Computed values

* Ti(NH)Br(ads) → Ti(NH)(ads) + Br(ads) on TiN(100) with mixed N/Ti termination: rev-vdW-DF2 titanium-bromine distance in the activated complex (bond being broken) 4.28 Å, ν‡ (magnitude of the imaginary frequency, fixed slab) 3 1/cm, q_ads(TS), net Bader charge -0.51 e, ΔE_ZPE‡ for the forward reaction -0.02 eV
* ion-pair production in the gas phase (e + ZrF2(OH)2 → ZrF2(OH)⁺ + OH⁻ + e): ωB97M-V//ωB97X-D3(BJ) (remark: not checked against measurements) 0 K thermochemical threshold energy 11.09 eV
* gaseous WF3, name: tungsten trifluoride: ωB97M-V//ωB97X-D3(BJ) (remark: not checked against measurements; a ground state's spin is unsure) vertical ionisation energy (VIE) 9.07 eV, EA_vert 1.23 eV, EA (adiabatic) 1.26 eV
* non-crystalline InGaZnO4, O atom (neighbours Zn at 1.98 Å (which has 4 O), In at 2.09 Å (5 O), In at 2.16 Å (5 O), In at 2.16 Å (5 O)), no defects, quench #1, broadening = 1 eV, energy calibrated to expt. ZnO peak: r²SCAN with a full core hole (remark: not checked against measurements; a learned potential made the glass) maximum cross-section σ_max of the 1st of 5 O K-edge absorption peaks 0.98 Mb, oxygen K-edge photoabsorption cross section at peak 2 of 5 0.90 Mb, O K-edge absorption cross section at the 3rd of 5 peaks 0.70 Mb, O K-edge NEXAFS peak height (absolute cross section, 4th of 5 peaks) 0.55 Mb, O K-edge NEXAFS peak height (absolute cross section, 5th of 5 peaks) 0.41 Mb
* surface reaction Al(CH3)3I_ads → Al(CH3)2I_ads + CH3_ads at the Al/Sc-terminated (111) surface of Al3Sc: optB88-vdW//rev-vdW-DF2 (remark: the same calculation in rev-vdW-DF2 missed its lab check; an adsorbate has partly split; no saddle, as the path falls straight to the products) energy barrier of the proposed pathway from the adsorbed reactant 0.47 eV
* fluorinated In2O3(111) surface of the bixbyite phase at a F coverage of 3.4 nm⁻², reaction InH2* + F* + H2(g) → InH3* + HF(g) at a top In atom (originally bonded to 3 O and 3 F), 1.78 nm² supercell: ωB97M-V//r²SCAN+rVV10 (remark: not checked against measurements; a state may be metastable) reaction energy of the ligand uptake step 1.58 eV
* HfSiO4 (space group I41/amd), Sb on Si's site: G0W0 from r²SCAN + r²SCAN relaxation energies (remark: a charge may not be stable; the host's gap may be too narrow; not converged with the cell's size; not checked against measurements) donor level (+/0) above E_v 4.23 eV, acceptor level (0/-) above E_v 4.24 eV
* gas-phase dissociation i-C3F7CN⁻ (much stretched) → (CF3)2CCN + F⁻, parent molecule: heptafluoroisobutyronitrile: ωB97M-V//ωB97X-D3(BJ) (remark: not checked against measurements) fragmentation energy at 0 K 2.06 eV
* polar Pca2₁ HfO2 with cation-site fractions of 6.25% Al and 6.25% Nb, ε_biax = 0%, (001) film, one Hf28Al2Nb2O64 SQS, monodomain, axes: 1 long, 3 along P (P = 0 in fluorite): DFT (r2SCAN) (remark: not checked against measurements) piezoelectric constant e33 -1.51 C m⁻², piezoelectric constant e31 -2.87 C m⁻², piezoelectric constant e32 -1.79 C m⁻², piezoelectric constant e15 -0.53 C m⁻², piezoelectric constant e24 0.65 C m⁻²
* *CCHCHCHC(C)CHC → *CCHC(C)CHCHCC + *H on Ru(0001) predosed with oxygen to 3.9 atoms nm⁻², supercell area of 1.02 nm²: harmonic transition-state theory on rev-vdW-DF2 (remark: this method missed its lab check on clean surfaces' barriers; the layer rearranges into a higher form than its reference, and a lower one may exist) log10 of the backward rate constant in site⁻¹ s⁻¹ at 300 °C and unit coverages 7.3
* gas-phase dissociation GaMe2(OH2)⁻ (in loosely held pieces) → GaMe2⁻ + H2O: ωB97M-V//ωB97X-D3(BJ) (remark: not checked against measurements) fragmentation energy at 0 K 0.46 eV
* reaction Ni(CO)* → Ni* + CO* on Ni-terminated δ-Ni2Si(100) (axes b < a < c): harmonic transition-state theory on RPBE//rev-vdW-DF2 log10 of the forward rate coefficient in s⁻¹ at 200 °C 7.1, log10 of the forward rate coefficient in s⁻¹ at 300 °C 8.1, log10 of the forward rate coefficient in s⁻¹ at 400 °C 8.7, log10 of the backward rate constant in site⁻¹ s⁻¹ at 300 °C and unit coverages 8.3
* gaseous IrBr(CO), name: bromo(carbonyl)iridium: ωB97M-V//ωB97X-D3(BJ) (remark: the singlet is spin-contaminated, so the true gap is probably about twice this) ΔE(triplet → singlet) excluding zero-point energy 0.24 eV
* bare Cu(111) surface, surface Cu atom (bonded to 9 Cu, and to Cl of the adsorbate; level with the adsorbate-free surface's top heavy atom; one of 6 alike) beside reacted Cl2 (split into 2 × Cl (on Cu)), 1.14 nm⁻² coverage: r²SCAN on r²SCAN+rVV10 geometries (remark: other products may be lower) ground-state partial charge on Cu from Bader analysis 0.13 e, final-state Bader charge of Cu, including the core-hole charge 0.63 e, range (max − min) of Cu 2p3/2 shifts over like atoms in the initial-state approximation 0.10 eV
* HfO2(-111) (monoclinic, hydroxylated, 2.3 terminal OH nm⁻² + 2.3 bridging OH nm⁻²), C atom (bonded to 2 F and 2 C; one of 4 alike) of intact adsorbed octafluorocyclobutane, 0.76 nm⁻² coverage: PBEsol ΔSCF on r²SCAN+rVV10 geometries (remark: not checked against measurements) core-level C 1s binding-energy shift (relative to C bonded to 2 F and 2 C in gaseous C4F8) -0.54 eV
* a-SiO2 functionalized with OH at 4.1 groups/nm², F atom (bonded to Si) of intact adsorbed SiF2, 0.69 nm⁻² coverage: PBEsol ΔSCF on r²SCAN+rVV10 geometries (remark: its lab check passed, but had no case like this; one small patch, and a learned potential made the glass; the surface is metastable, as it has a lower form; at best metastable, as a reacted form is lower) F 1s BE (vs. E_vac of the adsorbate-free surface, one-point calibration to experiment) 691.19 eV